Calculated properties

Compound & Space group & Case & Method & Remark & Result \\
\hline
Au$_3$InBi & P3m1 & +3% biaxial strain in the (0001) plane & OFR2 & doubtful & strain energy 12.54 meV per atom \\
stannite copper manganese tin sulfide & I$\bar{4}$2m & -0.5% uniaxial strain along [001] & MACE-MPA-0 (machine-learned potential) & - & strain energy 0.054 meV per atom; uniaxial tensile stress (negative in compression) -0.174 GPa \\